DFT results

At the r2SCAN meta-GGA level, Ba3Ag2Ga4 in C2/m shows an imaginary dielectric function ε2 (interband only) at 3 eV of 7.6 and an imaginary dielectric function ε2 (interband only) at 5 eV of 5.3.
According to r2SCAN meta-GGA, WRh3Zn2 in P4/mmm has a 5d-projected electron count per W site in the occupied bands of 4.7, a band center ε_5d − EF of occupied W states of -3.01 eV, a 4d-projected electron count per Rh site in the occupied bands of 8.5, a band center ε_4d − EF of occupied Rh states of -2.59 eV, a 3d-projected electron count per Zn site in the occupied bands of 10 and a band center ε_3d − EF of occupied Zn states of -6.99 eV.
At the r2SCAN meta-GGA level, Zr2Ni2Al in P4/mbm shows a mean Zr Bader volume of 14.1 Å³, a mean Ni Bader volume of 18.1 Å³ and a mean Al Bader volume of 16.7 Å³.
At the r2SCAN meta-GGA level, Pd4Cu5Ge in P-1, #2 shows a palladium 4d density of states at the Fermi energy per eV per palladium atom of 0.19, a copper 3d density of states at the Fermi energy per eV per copper atom of 0.11, a germanium 4s density of states at the Fermi energy per eV per germanium atom of 0.081 and a germanium 4p density of states at the Fermi energy per eV per germanium atom of 0.38.
According to r2SCAN meta-GGA, CoIrS4 in P21/c has a density of states at the Fermi level with spin-orbit coupling of 0.11 per eV per atom and an E_coh with spin-orbit coupling of 4.26 eV per atom.
At the r2SCAN meta-GGA level, MnPd5Au6 in Immm, #71 shows a NN Pd–Au separation of 2.79 Å and a NN Mn–Pd separation of 2.81 Å.
According to r2SCAN meta-GGA, Rb3(B12H12)At in R-3m, #166 has an electron density-of-states effective mass of 0.40 m₀, an effective density of states in the conduction band at 300 K of 6.3e+18 cm⁻³, an energy separation to the next conduction band of 0.90 eV, an effective mass of a hole (m*h) of 2.5 m₀, an effective hole mass for density of states calculations of 9.8 m₀ and an effective density of states in the valence band at 300 K of 7.7e+20 cm⁻³.
According to r²SCAN+U, Na2MnGeF6 in R3, #146 has a Curie-Weiss temperature θCW of -0.21 K.
At the r2SCAN meta-GGA level, Mg14HfZn in Amm2, #38 shows a formation enthalpy of 0.04 eV per atom.
According to r²SCAN with spin–orbit coupling, C5H8N2S in Cmcm, #63 has a magnitude of the valence-band spin splitting of 0.00 meV, a valence-band spin-splitting constant of 0.00 eV Å, a conduction band spin-splitting energy of 0.00 meV and a k-linear conduction-band spin-splitting coefficient of 0.00 eV Å.
According to r²SCAN with spin–orbit coupling, Cs2YCuBr6 in Fm-3m, #225 has a magnitude of the valence-band spin splitting of 0.00 meV, a valence-band spin-splitting constant of 0.00 eV Å, a conduction band spin-splitting energy of 0.00 meV and a k-linear conduction-band spin-splitting coefficient of 0.00 eV Å.
According to r2SCAN meta-GGA, CaAg2Au in Cmcm has an EFG Vzz (Ca) of 2.00 ×10²¹ V/m², an EFG asymmetry (Ca) of 0.13, an absolute value of the nuclear quadrupole coupling constant of calcium of 1.97 MHz, a highest NQR transition frequency for Ca of 0.422 MHz, an EFG Vzz (Ag) of 2.67 ×10²¹ V/m² and an EFG asymmetry (Ag) of 0.63.
According to r2SCAN meta-GGA, BiGa2AlS6 in C2/c, #15 has an electron density-of-states effective mass of 0.91 m₀, an effective density of states in the conduction band at 300 K of 2.2e+19 cm⁻³, an energy separation to the next conduction band of 0.50 eV, an effective mass of a hole (m*h) of 1.6 m₀, an effective hole mass for density of states calculations of 4.9 m₀ and an effective density of states in the valence band at 300 K of 2.7e+20 cm⁻³.
At the r2SCAN meta-GGA level, Hf6FePt2 in Amm2, #38 shows a Re(ε) at 633 nm of -0.61 and an absorptive part ε2 of the complex permittivity for 633 nm light of 19.
According to r2SCAN meta-GGA, TiFeAl5 in P4/mmm has a R(450 nm) of 45 %, a R(550 nm) of 46 %, a R(633 nm) of 52 % and a R(650 nm) of 53 %.
According to r2SCAN meta-GGA, YMg6Ag6 in Immm, #71 has a ħω_p (intraband, unscreened) of 4.75 eV, a smallest eigenvalue of the unscreened plasma frequency tensor of 4.56 eV, an energy of the lowest-lying plasmon of 8.85 eV, a −Re(ε)/Im(ε) at a wavelength of 633 nm of 2.0, a solar absorptance αs (opaque) of 21 % and a visible transmittance T_vis at a film thickness of 10 nm of 42 %.